Calculated properties

When the aqueous cleavage of the Si-As bond of Si(OH)3-AsH2 (a cluster model of arsenic-doped silicon) by water (3 additional explicit water molecules, pure water, associative mechanism) is calculated with B3LYP-D4/C-PCM (remark: this method missed its lab check), the Gibbs energy rise at 25 °C (between the two points that set ωB97M-V's barrier) is 86.8 kJ/mol. When the aqueous cleavage of the Si-Si bond of SiH2(SiH3)-SiH3 (a cluster model of silicon) by water (helped by ethylenediamine) (3 further explicit waters, etchant at 1 mol/L, associative path) is calculated with B3LYP-D4/C-PCM (remark: this method missed its lab check), the Gibbs energy rise at 25 °C (between the two points that set ωB97M-V's barrier) is 90.0 kJ/mol.